Computed values

4H-silicon carbide [P6₃mc, no. 186], N_C–N_C complex, 4H polytype, charge 0, Cs symmetry, atom: the defect's N with the shorter distance to its nearest Si, with 3 Si as neighbours
functional: r2SCAN
on-site IFC along the stiffest principal axis (rest of the lattice fixed): 26.9 eV/Å²
middle eigenvalue of the on-site force-constant matrix with all other atoms held fixed: 25.3 eV/Å²
smallest eigenvalue of the on-site force-constant matrix with all other atoms held fixed: 9.79 eV/Å²

alpha-quartz SiO2 [P3221], C on O's site next to C on Si's site, charge +1, C1 symmetry, atom: the defect's C with the shorter distance to its nearest O, with 2 O and 1 C as neighbours
functional: r2SCAN
on-site IFC along the stiffest principal axis (rest of the lattice fixed): 69.5 eV/Å²
middle eigenvalue of the on-site force-constant matrix with all other atoms held fixed: 63.5 eV/Å²
smallest eigenvalue of the on-site force-constant matrix with all other atoms held fixed: 19.4 eV/Å²

diamond cubic Si [Fd-3m], Sn on Si's site next to interstitial N, charge 0, Cs symmetry, atom: the defect's N, with 3 Si as neighbours
functional: r2SCAN
on-site IFC along the stiffest principal axis (rest of the lattice fixed): 34.5 eV/Å²
middle eigenvalue of the on-site force-constant matrix with all other atoms held fixed: 24.5 eV/Å²
smallest eigenvalue of the on-site force-constant matrix with all other atoms held fixed: 3.82 eV/Å²

cubic gallium arsenide, point defect N_As, charge 0, Td symmetry, atom: the defect's N, with 4 Ga as neighbours
functional: r2SCAN
on-site IFC along the stiffest principal axis (rest of the lattice fixed): 9.85 eV/Å²
middle eigenvalue of the on-site force-constant matrix with all other atoms held fixed: 9.84 eV/Å²
smallest eigenvalue of the on-site force-constant matrix with all other atoms held fixed: 9.84 eV/Å²

β-Si3N4 [P63/m], C on Si's site next to O on N's site, charge 0, Cs symmetry, atom: the defect's C, with 3 N as neighbours
functional: r2SCAN
on-site IFC along the stiffest principal axis (rest of the lattice fixed): 42.2 eV/Å²
middle eigenvalue of the on-site force-constant matrix with all other atoms held fixed: 34.3 eV/Å²
smallest eigenvalue of the on-site force-constant matrix with all other atoms held fixed: 6.70 eV/Å²

monoclinic zirconia [P2₁/c, no. 14], Ga_Zr–N_O complex, charge +2, at a 3-fold site of O, C1 symmetry, atom: the defect's N, with 2 O, 1 Ga and 1 Zr as neighbours
functional: r2SCAN
on-site IFC along the stiffest principal axis (rest of the lattice fixed): 34.4 eV/Å²
middle eigenvalue of the on-site force-constant matrix with all other atoms held fixed: 21.0 eV/Å²
smallest eigenvalue of the on-site force-constant matrix with all other atoms held fixed: 15.7 eV/Å²

IGZO [P2/m, no. 10], point defect Oᵢ, Ga and Zn ordered in rows, charge -2, C1 symmetry, atom: the defect's O, with 1 Ga and 3 Zn as neighbours
functional: r2SCAN
remark: the defect has a further local mode, which wasn't calculated; may depend on the cell's size and k-points
on-site IFC along the stiffest principal axis (rest of the lattice fixed): 21.0 eV/Å²
middle eigenvalue of the on-site force-constant matrix with all other atoms held fixed: 13.1 eV/Å²
smallest eigenvalue of the on-site force-constant matrix with all other atoms held fixed: 10.1 eV/Å²

bixbyite In2O3 [Ia-3], C on O's site next to Ge on In's site, charge +3, C1 symmetry, atom: the defect's C, with 2 O and 1 Ge as neighbours
functional: r2SCAN
on-site IFC along the stiffest principal axis (rest of the lattice fixed): 61.6 eV/Å²
middle eigenvalue of the on-site force-constant matrix with all other atoms held fixed: 53.9 eV/Å²
smallest eigenvalue of the on-site force-constant matrix with all other atoms held fixed: 14.8 eV/Å²